Cleavage through a sheet of Sb on N sites in the (10-10) plane of AlN in P63mc (wurtzite structure, 1.62 Sb per nm² or 1 per 4 primitive cells of the plane, neutral cell, cut between atomic planes 1.79 Å apart, with Al and N outermost on both sides) was studied in r²SCAN+rVV10 on r²SCAN geometries (remark: not checked against measurements; may depend on the slab's thickness), where its change in the relaxed work of separation per Sb atom (its segregation energy from the crystal to the new surface, negative if it embrittles) equals -6.82 eV, its relative change in the relaxed work of separation (from the pure crystal's) equals -33.7 % and its relaxed work of separation (both faces together) equals 3.47 J/m².